1. AlIr in Pm$\bar{3}$m, no. 221, substitutional Co on the Al site: PBEsol on r²SCAN geometries (remark: not checked against measurements) Co impurity formation energy, referenced to bulk Co and bulk Al 2.04 eV